formula, symmetry, method, result
Sr2SiSe4, Pnma, hybrid DFT (HSE06), calculated VBM–CBM gap 3.44 eV
"ZnTe, doped with 10^17.5 cm⁻³ P and 10^17.5 cm⁻³ S, grown at 700 °C with anion share 0.5", -, HSE (33% exact exchange) with PBEsol spin-orbit shift, EA − EV 0.0447 eV
SrSnF6, "R-3, #148", DFT (r2SCAN), calculated density 5.05 g/cm^3; cohesive energy (E_coh) 4.61 eV per atom
HfZrReCu(331) surface, "F-43m, #216", r²SCAN+rVV10, γ_surf 2.41 J m⁻²
La3AsS3, P2221, r²SCAN+rVV10, calculated density 5.67 g/cm^3; cohesive energy (E_coh) 5.92 eV per atom
Sb2Te5O16F8, P-1, the Bethe-Salpeter equation (on r²SCAN's bands), Eb^BSE (lowest singlet exciton) 0.587 eV
CaAl2ThO6, "P2_1/m, #11", DFT (r2SCAN), self-trapping energy EST for electrons 0.70 eV; electron polaron level below the CBM 1.67 eV
"NV⁻ in 3C-SiC with cap Ge at (+1.6, +0.4, 0)% strain", -, "PBE (216 sites)", zero-field splitting D 865.9 MHz; zero-field splitting parameter E 35.9 MHz